First-principles data

| formula | space group | system | theory | remark | result |
|---|---|---|---|---|---|
| Ho2In | P6_3/mmc | Ho/In site exchange, charge: 0 | r²SCAN | - | formation energy of a pair of neighbouring anti-site defects 1.79 eV |
| BaLa2MnS5 | I4/mcm | - | r²SCAN | - | closest Mn–S contact distance 2.34 angstrom; closest La–S contact distance 2.82 angstrom; closest Ba–S contact distance 3.44 angstrom |
| Y10IrAl3 | P63/mmc | (10-10) surface, ending in half a plane of Y over Y | r²SCAN | - | workfunction 2.94 eV |
| Ba2MgBiSb | Cmc21 | La on Ba's site, site 4a at 0 0.03 0 | r2SCAN+rVV10 with HSE06 band edges | further charges may be stable | (+/0) level relative to the valence band maximum 1.18 eV; donor ionization energy (+/0) 0.02 eV |